r2SCAN+rVV10 run on murashkoite (iron(III) phosphide), (010)-plane biaxial strain: -3% (remark: doubtful) finished: density of states within about 0.2 eV of the Fermi level = 0.204 states/eV per atom
PBE+D4+U run on TlCuO2 (P4/mmm), P = 12 GPa, initial space group P4mm finished: density of states within about 0.2 eV of the Fermi level = 0.298 states/eV per atom, mean Fermi velocity = 5.914 10⁵ m/s